Relaxed structures from a DFT study of O on P's site at the Ga core of the Lomer edge dislocation in GaP (F-43m)

They can include metastable forms and reference structures, such as a clean host or a free molecule. Learned potentials proposed many of the starting structures, and made any amorphous part.

The defect in the dipole's cell (Ga280OP279, charge +1), relaxed in r2SCAN:
560
Lattice="19.1433 -19.3605 -1.9294 19.1434 19.3605 1.9258 0 0 15.4207" pbc="T T T"
P 13.883 -4.951 -0.067
Ga 19.171 -17.303 -0.003
P 17.366 -15.871 -0.004
P 21.185 -15.919 -0.003
Ga 19.652 -11.769 -0.004
Ga 23.491 -11.805 -0.002
Ga 15.907 -11.675 -0.006
Ga 12.146 -11.513 -0.005
P 25.489 -10.456 -0.002
P 21.589 -10.388 -0.004
P 10.208 -10.26 -0.005
P 14.076 -10.266 -0.007
P 17.813 -10.333 -0.007
Ga 8.335 -6.368 -0.03
Ga 12.125 -6.432 0.001
Ga 15.821 -6.261 -0.041
Ga 19.575 -6.218 -0.008
Ga 23.439 -6.207 -0.005
Ga 27.374 -6.125 -0.002
Ga 31.323 -6.126 -0.001
P 10.269 -5.1 -0.031
P 6.468 -5.026 0.009
P 17.632 -4.83 -0.009
P 21.45 -4.824 -0.005
P 25.345 -4.771 -0.003
P 33.349 -4.772 -0.002
P 29.348 -4.658 -0.002
Ga 8.929 -1.23 -0.001
Ga 5.323 -0.79 0.003
Ga 15.096 -0.801 0.008
Ga 1.473 -0.715 0.001
Ga 18.936 -0.715 -0.003
Ga 22.822 -0.671 -0.004
Ga 35.874 -0.672 -0.004
Ga 26.777 -0.577 -0.004
Ga 31.921 -0.578 -0.004
Ga 11.329 -1.053 0.196
P 18.788 -18.648 1.926
Ga 21.395 -14.551 1.925
Ga 17.584 -14.511 1.923
P 23.406 -13.202 1.925
P 19.541 -13.138 1.922
P 15.836 -12.998 1.922
Ga 10.206 -8.968 1.919
Ga 14.07 -8.972 1.919
Ga 17.802 -8.977 1.908
Ga 21.591 -8.997 1.922
Ga 25.48 -9.024 1.926
Ga 29.349 -9.032 1.928
P 8.296 -7.672 1.901
P 12.142 -7.712 1.924
P 15.92 -7.593 1.893
P 19.679 -7.586 1.92
P 23.523 -7.612 1.923
P 27.414 -7.563 1.926
Ga 10.218 -3.883 1.938
Ga 6.572 -3.717 1.934
Ga 13.853 -3.714 1.909
Ga 17.47 -3.484 1.926
Ga 21.283 -3.453 1.924
Ga 25.22 -3.373 1.925
Ga 33.48 -3.374 1.925
Ga 29.35 -3.225 1.925
P 8.459 -2.436 1.949
P 4.921 -2.126 1.931
P 15.503 -2.126 1.932
P 19.283 -2.062 1.924
P 23.14 -2.033 1.924
P 35.56 -2.034 1.924
P 27.149 -1.929 1.924
P 31.551 -1.93 1.924
Ga 7.861 1.835 1.938
Ga 12.535 1.834 1.948
Ga 3.886 2.014 1.93
Ga 16.524 2.009 1.927
Ga 20.385 2.057 1.924
Ga 24.171 2.116 1.924
Ga 34.528 2.116 1.922
Ga 27.699 2.571 1.922
Ga 31 2.571 1.922
P 10.207 2.988 1.933
P 5.992 3.33 1.928
P 14.411 3.318 1.922
P 18.367 3.437 1.925
P 22.19 3.491 1.924
P 25.756 3.768 1.922
P 32.944 3.767 1.921
P 29.35 4.117 1.922
Ga 8.268 7.419 1.93
Ga 12.145 7.421 1.931
Ga 16.063 7.553 1.929
Ga 19.903 7.587 1.927
Ga 23.653 7.693 1.925
Ga 27.412 7.849 1.922
P 10.206 8.884 1.929
P 14.066 8.904 1.929
P 17.964 8.968 1.928
P 21.74 9.024 1.926
P 25.487 9.104 1.923
Ga 23.691 13.046 1.928
Ga 19.97 13.137 1.927
Ga 16.112 13.151 1.928
P 18.096 14.533 1.927
P 21.911 14.521 1.926
P 11.973 -2.425 1.962
Ga 19.649 -11.765 3.846
Ga 15.909 -11.673 3.848
Ga 12.146 -11.508 3.847
P 10.206 -10.256 3.847
P 14.078 -10.263 3.846
P 17.811 -10.325 3.838
Ga 12.122 -6.421 3.848
Ga 15.869 -6.308 3.841
P 13.95 -5.02 3.835
Ga 25.658 5.09 3.85
Ga 33.042 5.088 3.849
Ga 29.35 5.363 3.849
P 27.417 6.569 3.849
P 31.283 6.568 3.848
Ga 25.509 10.412 3.839
Ga 19.17 -17.302 3.853
P 17.366 -15.869 3.851
P 21.183 -15.917 3.854
Ga 23.491 -11.805 3.853
P 25.49 -10.457 3.854
P 21.59 -10.387 3.85
Ga 8.296 -6.414 3.85
Ga 19.592 -6.223 3.851
Ga 23.448 -6.209 3.852
Ga 27.378 -6.126 3.853
Ga 31.323 -6.126 3.854
P 10.212 -5.164 3.855
P 6.463 -5.022 3.861
P 17.656 -4.841 3.851
P 21.466 -4.828 3.851
P 25.353 -4.771 3.852
P 33.348 -4.772 3.853
P 29.35 -4.657 3.853
Ga 8.988 -1.179 3.877
Ga 11.407 -1.164 3.901
Ga 5.317 -0.789 3.861
Ga 15.094 -0.787 3.861
Ga 1.467 -0.715 3.857
Ga 18.948 -0.714 3.854
Ga 22.83 -0.671 3.852
Ga 35.871 -0.671 3.852
Ga 26.781 -0.577 3.852
Ga 31.92 -0.577 3.851
P 7.42 0.519 3.862
P 12.991 0.519 3.869
P 3.517 0.669 3.858
P 16.895 0.668 3.855
P 20.77 0.715 3.853
P 24.655 0.784 3.852
P 34.046 0.784 3.85
P 28.23 1.292 3.85
P 30.47 1.291 3.85
Ga 10.208 4.459 3.865
Ga 6.152 4.716 3.858
Ga 14.254 4.708 3.859
Ga 18.16 4.805 3.854
Ga 21.975 4.853 3.852
P 8.247 5.97 3.858
P 12.165 5.971 3.858
P 16.145 6.149 3.854
P 20.013 6.219 3.854
P 23.723 6.367 3.851
Ga 14.074 10.335 3.857
Ga 17.96 10.357 3.857
Ga 21.738 10.362 3.854
P 16.03 11.746 3.856
P 23.617 11.736 3.855
P 12.141 11.796 3.856
P 19.871 11.767 3.855
Ga 18.275 15.907 3.854
Ga 22.093 15.875 3.855
P 20.277 17.295 3.854
P 18.79 -18.648 5.781
Ga 17.585 -14.509 5.778
Ga 21.394 -14.548 5.781
P 23.406 -13.202 5.783
P 19.539 -13.132 5.777
P 15.837 -12.996 5.776
Ga 10.207 -8.969 5.775
Ga 14.072 -8.974 5.774
Ga 17.823 -8.998 5.773
Ga 21.598 -8.999 5.779
Ga 25.484 -9.024 5.781
Ga 29.351 -9.032 5.782
P 8.275 -7.704 5.777
P 12.144 -7.712 5.771
P 15.946 -7.626 5.768
P 19.688 -7.592 5.778
P 23.529 -7.613 5.78
P 27.416 -7.563 5.781
Ga 10.208 -3.881 5.78
Ga 6.575 -3.714 5.789
Ga 13.841 -3.713 5.765
Ga 17.469 -3.485 5.778
Ga 21.286 -3.454 5.779
Ga 25.223 -3.373 5.78
Ga 33.48 -3.374 5.78
Ga 29.351 -3.225 5.78
P 8.453 -2.429 5.795
P 11.963 -2.43 5.807
P 4.918 -2.127 5.786
P 15.498 -2.129 5.78
P 19.284 -2.065 5.78
P 23.143 -2.033 5.78
P 35.559 -2.034 5.779
P 27.151 -1.929 5.779
P 31.551 -1.929 5.779
Ga 7.857 1.837 5.79
Ga 12.547 1.842 5.798
Ga 3.884 2.016 5.786
Ga 16.529 2.014 5.784
Ga 20.389 2.061 5.781
Ga 24.174 2.117 5.78
Ga 34.528 2.117 5.778
Ga 27.7 2.573 5.778
Ga 31 2.572 5.778
P 10.206 2.986 5.789
P 5.989 3.332 5.786
P 14.421 3.327 5.79
P 18.372 3.44 5.783
P 22.193 3.494 5.781
P 25.757 3.769 5.778
P 32.944 3.768 5.777
P 29.35 4.118 5.778
Ga 8.268 7.417 5.786
Ga 12.146 7.417 5.788
Ga 16.058 7.542 5.788
Ga 19.902 7.587 5.782
Ga 23.657 7.698 5.774
Ga 27.411 7.851 5.776
P 10.207 8.882 5.785
P 14.066 8.901 5.785
P 17.96 8.962 5.785
P 21.739 9.024 5.782
P 25.49 9.112 5.768
Ga 19.965 13.136 5.782
Ga 23.687 13.051 5.783
Ga 16.109 13.15 5.783
P 18.091 14.532 5.782
P 21.902 14.519 5.783
Ga 19.173 -17.302 7.708
P 17.368 -15.869 7.707
P 21.187 -15.919 7.709
Ga 19.652 -11.767 7.708
Ga 23.492 -11.804 7.71
Ga 15.91 -11.674 7.704
Ga 12.146 -11.51 7.705
P 25.49 -10.456 7.71
P 21.59 -10.387 7.708
P 10.205 -10.259 7.702
P 14.079 -10.266 7.701
P 17.814 -10.329 7.708
Ga 8.296 -6.417 7.707
Ga 12.125 -6.425 7.697
Ga 15.877 -6.315 7.698
Ga 19.594 -6.223 7.705
Ga 23.45 -6.209 7.707
Ga 27.378 -6.126 7.708
Ga 31.324 -6.126 7.709
P 10.213 -5.171 7.697
P 6.467 -5.019 7.718
P 13.959 -5.034 7.682
P 17.658 -4.842 7.704
P 21.468 -4.828 7.707
P 25.353 -4.771 7.707
P 33.349 -4.772 7.708
P 29.351 -4.657 7.708
Ga 8.998 -1.184 7.721
Ga 11.417 -1.181 7.739
Ga 5.325 -0.787 7.712
Ga 15.095 -0.794 7.71
Ga 1.47 -0.714 7.711
Ga 18.948 -0.714 7.707
Ga 22.83 -0.671 7.707
Ga 35.873 -0.671 7.707
Ga 26.781 -0.577 7.707
Ga 31.921 -0.577 7.707
P 7.429 0.517 7.716
P 12.993 0.51 7.72
P 3.521 0.668 7.713
P 16.894 0.666 7.709
P 20.77 0.714 7.708
P 24.655 0.784 7.708
P 34.047 0.784 7.706
P 28.23 1.292 7.706
P 30.471 1.292 7.705
Ga 10.209 4.454 7.717
Ga 6.153 4.714 7.716
Ga 14.248 4.694 7.73
Ga 18.159 4.806 7.712
Ga 21.977 4.857 7.708
Ga 25.658 5.091 7.706
Ga 33.042 5.091 7.704
Ga 29.35 5.366 7.704
P 8.248 5.969 7.715
P 12.165 5.968 7.717
P 16.14 6.142 7.721
P 20.014 6.22 7.711
P 23.726 6.373 7.705
P 27.416 6.57 7.704
P 31.283 6.571 7.702
Ga 14.074 10.335 7.712
Ga 17.959 10.357 7.71
Ga 21.737 10.365 7.71
Ga 25.492 10.392 7.705
P 16.029 11.746 7.711
P 23.615 11.738 7.711
P 12.141 11.797 7.711
P 19.868 11.767 7.71
Ga 18.273 15.907 7.71
Ga 22.091 15.876 7.71
P 20.274 17.295 7.71
P 18.8 -18.65 9.636
Ga 21.396 -14.55 9.636
Ga 17.585 -14.51 9.634
P 23.407 -13.202 9.637
P 19.541 -13.137 9.635
P 15.837 -12.997 9.633
Ga 10.204 -8.973 9.631
Ga 14.072 -8.977 9.629
Ga 17.812 -8.987 9.638
Ga 21.593 -8.996 9.636
Ga 25.481 -9.023 9.637
Ga 29.35 -9.03 9.637
P 8.287 -7.689 9.646
P 12.141 -7.722 9.619
P 15.931 -7.61 9.64
P 19.682 -7.587 9.636
P 23.525 -7.611 9.636
P 27.414 -7.562 9.637
Ga 10.226 -3.894 9.616
Ga 6.591 -3.707 9.646
Ga 13.851 -3.732 9.603
Ga 17.468 -3.483 9.629
Ga 21.284 -3.453 9.633
Ga 25.221 -3.373 9.635
Ga 33.482 -3.374 9.635
Ga 29.351 -3.225 9.635
P 4.931 -2.125 9.641
P 15.498 -2.133 9.633
P 19.284 -2.064 9.634
P 23.141 -2.033 9.635
P 35.563 -2.034 9.635
P 27.15 -1.929 9.635
P 31.552 -1.93 9.635
Ga 7.875 1.835 9.642
Ga 3.89 2.015 9.639
Ga 16.522 2.01 9.637
Ga 20.386 2.059 9.636
Ga 24.172 2.117 9.635
Ga 34.529 2.117 9.633
Ga 27.7 2.573 9.633
Ga 31.001 2.573 9.632
P 10.207 2.979 9.646
P 5.998 3.325 9.644
P 18.367 3.438 9.638
P 22.191 3.493 9.636
P 25.756 3.769 9.634
P 32.945 3.769 9.631
P 29.35 4.119 9.632
Ga 8.268 7.419 9.64
Ga 12.145 7.42 9.641
Ga 16.063 7.552 9.641
Ga 19.903 7.589 9.638
Ga 23.654 7.695 9.637
Ga 27.41 7.85 9.631
P 10.206 8.884 9.64
P 14.066 8.903 9.64
P 17.964 8.968 9.639
P 21.74 9.025 9.637
P 25.487 9.107 9.638
Ga 19.967 13.137 9.638
Ga 23.691 13.054 9.64
Ga 16.11 13.151 9.638
P 18.093 14.532 9.638
P 21.904 14.52 9.638
P 8.48 -2.429 9.653
P 11.984 -2.445 9.665
Ga 12.524 1.774 9.671
P 14.395 3.292 9.665
Ga 12.121 -6.443 11.542
Ga 19.173 -17.303 11.563
P 17.368 -15.871 11.561
P 21.188 -15.92 11.563
Ga 19.652 -11.769 11.562
Ga 23.492 -11.804 11.564
Ga 15.908 -11.675 11.561
Ga 12.146 -11.513 11.56
P 25.49 -10.456 11.564
P 21.59 -10.388 11.563
P 10.207 -10.259 11.56
P 14.077 -10.266 11.558
P 17.814 -10.332 11.562
Ga 8.314 -6.396 11.578
Ga 15.847 -6.291 11.572
Ga 19.579 -6.219 11.564
Ga 23.441 -6.207 11.564
Ga 27.374 -6.125 11.564
Ga 31.323 -6.126 11.564
P 10.242 -5.143 11.563
P 6.471 -5.022 11.568
P 13.914 -5.004 11.553
P 17.636 -4.834 11.562
P 21.454 -4.825 11.563
P 25.346 -4.77 11.563
P 33.35 -4.772 11.563
P 29.349 -4.657 11.563
Ga 9.042 -1.218 11.597
Ga 5.355 -0.788 11.564
Ga 15.096 -0.781 11.553
Ga 1.484 -0.715 11.566
Ga 18.94 -0.714 11.56
Ga 22.824 -0.671 11.562
Ga 35.878 -0.671 11.562
Ga 26.778 -0.577 11.562
Ga 31.922 -0.577 11.562
P 12.969 0.425 11.628
P 7.483 0.502 11.571
P 3.543 0.664 11.568
P 16.895 0.667 11.564
P 20.764 0.712 11.564
P 24.652 0.783 11.563
P 34.051 0.783 11.56
P 28.23 1.291 11.56
P 30.471 1.291 11.56
Ga 10.208 4.459 11.567
Ga 6.154 4.717 11.566
Ga 14.256 4.712 11.569
Ga 18.16 4.807 11.564
Ga 21.975 4.854 11.563
Ga 25.658 5.09 11.561
Ga 33.043 5.089 11.559
Ga 29.35 5.364 11.559
P 8.248 5.971 11.568
P 12.165 5.972 11.569
P 16.147 6.152 11.567
P 20.014 6.22 11.565
P 23.723 6.368 11.563
P 27.417 6.57 11.56
P 31.284 6.569 11.558
Ga 14.074 10.337 11.567
Ga 17.961 10.36 11.566
Ga 21.738 10.364 11.565
Ga 25.501 10.402 11.568
P 16.03 11.747 11.566
P 23.617 11.737 11.566
P 12.141 11.797 11.566
P 19.871 11.769 11.566
Ga 18.278 15.908 11.565
Ga 22.101 15.877 11.565
P 20.282 17.296 11.565
Ga 11.472 -1.371 11.709
O 11.923 -2.674 13.252
Ga 13.594 -3.614 13.414
P 18.793 -18.649 13.49
Ga 21.396 -14.551 13.49
Ga 17.584 -14.511 13.489
P 23.407 -13.203 13.491
P 19.541 -13.138 13.489
P 15.836 -12.999 13.488
Ga 10.21 -8.972 13.488
Ga 14.065 -8.977 13.486
Ga 17.814 -8.991 13.489
Ga 21.593 -8.998 13.49
Ga 25.481 -9.023 13.492
Ga 29.349 -9.03 13.493
P 8.287 -7.696 13.492
P 12.142 -7.709 13.485
P 15.931 -7.617 13.486
P 19.681 -7.589 13.489
P 23.524 -7.612 13.49
P 27.414 -7.563 13.491
Ga 10.366 -3.805 13.455
Ga 6.609 -3.737 13.504
Ga 17.373 -3.486 13.486
Ga 21.243 -3.451 13.489
Ga 25.205 -3.373 13.49
Ga 33.484 -3.374 13.49
Ga 29.347 -3.227 13.49
P 8.521 -2.468 13.501
P 4.966 -2.13 13.493
P 15.35 -2.125 13.483
P 19.21 -2.07 13.488
P 23.112 -2.036 13.49
P 35.568 -2.035 13.489
P 27.139 -1.931 13.49
P 31.552 -1.93 13.489
Ga 7.874 1.841 13.49
Ga 12.543 1.841 13.489
Ga 3.891 2.015 13.493
Ga 16.526 2.015 13.489
Ga 20.386 2.06 13.49
Ga 24.172 2.117 13.49
Ga 34.53 2.116 13.488
Ga 27.7 2.572 13.488
Ga 31.001 2.571 13.488
P 10.212 2.991 13.499
P 5.999 3.329 13.494
P 14.416 3.324 13.496
P 18.37 3.44 13.492
P 22.191 3.493 13.491
P 25.756 3.768 13.488
P 32.944 3.767 13.486
P 29.351 4.118 13.487
Ga 8.269 7.42 13.495
Ga 12.144 7.421 13.495
Ga 16.062 7.553 13.494
Ga 19.903 7.588 13.492
Ga 23.654 7.693 13.491
Ga 27.412 7.849 13.488
P 10.206 8.885 13.495
P 14.066 8.904 13.495
P 17.964 8.968 13.494
P 21.74 9.024 13.492
P 25.487 9.105 13.492
Ga 19.971 13.138 13.493
Ga 23.693 13.05 13.493
Ga 16.112 13.152 13.494
P 18.096 14.533 13.493
P 21.911 14.521 13.493
P 7.431 0.525 15.421
P 13.001 0.498 15.403
P 3.524 0.668 15.421
P 16.884 0.665 15.414
P 20.761 0.711 15.416
P 24.65 0.782 15.416
P 34.048 0.783 15.415
P 28.229 1.291 15.415
P 30.47 1.291 15.415
Ga 10.21 4.462 15.426
Ga 6.154 4.716 15.422
Ga 14.256 4.716 15.422
Ga 18.16 4.808 15.42
Ga 21.975 4.854 15.418
Ga 25.658 5.089 15.416
Ga 33.043 5.088 15.414
Ga 29.35 5.363 15.415
P 8.249 5.971 15.423
P 12.166 5.974 15.424
P 16.147 6.154 15.422
P 20.014 6.22 15.42
P 23.723 6.367 15.418
P 27.418 6.568 15.415
P 31.284 6.567 15.413
Ga 14.074 10.337 15.422
Ga 17.961 10.359 15.421
Ga 21.737 10.363 15.419
Ga 25.498 10.399 15.42
P 16.03 11.747 15.421
P 23.616 11.736 15.42
P 12.141 11.797 15.421
P 19.871 11.768 15.42
Ga 18.286 15.907 15.42
Ga 22.12 15.877 15.419
P 20.297 17.294 15.419
